DFT results

When the Zr<sub>3</sub>Si<sub>5</sub> contact to 2.5 × 10²⁰ cm⁻³ doped Si with 1/3 monolayer of Al in atomic plane 1 is calculated with PBEsol interface lineup with HSE06 bulk band edges including spin-orbit coupling, the n-type barrier height φ<sub>Bn</sub> is 0.379 eV.
We ran LDA on the Al contact to GaP(110) with 3 monolayers of interfacial ZnS and found that its n-type barrier height φ<sub>Bn</sub> is 1.84 eV, its log10 of the density of states at midgap is 12.68 per eV and cm² and its work per unit area to separate the interface into two free surfaces is 1.59 J/m2.
We ran PBE on Pd on 3-plane MgSe on InP(110) and found that its n-type barrier height φ<sub>Bn</sub> is 1.06 eV, its log10 of the density of states at midgap is 12.80 per eV and cm² and its work per unit area to separate the interface into two free surfaces is 0.936 J/m2.
When the Pt/Sb/3-layer AlP/Si(110) stack is calculated with LDA, the n-type barrier height φ<sub>Bn</sub> is 1.20 eV and the log10 of the density of states at midgap is 13.14 per eV and cm².